1. Be₂C₉Si₈ in P3m1, no. 156: time-dependent r2SCAN energy of the dominant peak in the electron energy-loss spectrum from time-dependent DFT 22.5 eV
2. CLaMo₂Si₂ in P4/mmm, no. 123: time-dependent r2SCAN energy of the dominant peak in the electron energy-loss spectrum from time-dependent DFT 19.6 eV
3. Al₅HS₈ in P1, no. 1: time-dependent r2SCAN energy of the dominant peak in the electron energy-loss spectrum from time-dependent DFT 18.5 eV
4. Ru₂B (ruthenium boride) in P4₂/mnm, no. 136: time-dependent r2SCAN energy of the dominant peak in the electron energy-loss spectrum from time-dependent DFT 27.1 eV
5. Re-Ir compound Re₇Ir in P6₃/mmc, no. 194: time-dependent r2SCAN energy of the dominant peak in the electron energy-loss spectrum from time-dependent DFT 29.0 eV
6. AlLiS₄Si in I4̄, no. 82: time-dependent LDA energy of the dominant peak in the electron energy-loss spectrum from time-dependent DFT 18.9 eV
7. Cr2IrB6 in Cmcm: time-dependent r2SCAN energy of the dominant peak in the electron energy-loss spectrum from time-dependent DFT 26.5 eV
8. Tc₂Os₃C (technetium osmium carbide) in P3̄m1, no. 164: time-dependent r2SCAN energy of the dominant peak in the electron energy-loss spectrum from time-dependent DFT 30.6 eV
9. Fe7Ge3S13 in Cc: time-dependent r2SCAN energy of the dominant peak in the electron energy-loss spectrum from time-dependent DFT 19.0 eV
10. marcasite FeS₂: time-dependent r2SCAN energy of the dominant peak in the electron energy-loss spectrum from time-dependent DFT 25.1 eV
11. Tc in P6₃/mmc, no. 194: time-dependent r2SCAN energy of the dominant peak in the electron energy-loss spectrum from time-dependent DFT 28.3 eV
12. NiAs-type AlP in P63/mmc: time-dependent r2SCAN energy of the dominant peak in the electron energy-loss spectrum from time-dependent DFT 18.7 eV